1. O vacancy near the interface of monoclinic HfO2(001) on amorphous SiO2, distance to interface 1 = 2.5 Å, in m-HfO2: HISS (remark: one site in one model; a metastable level in HSE06; the same calculation in HSE06 missed its lab check) thermodynamic transition level ε(+2/+1) referenced to the valence band maximum of monoclinic HfO2 4.18 eV, thermodynamic transition level ε(+1/0) referenced to the valence band maximum of monoclinic HfO2 4.08 eV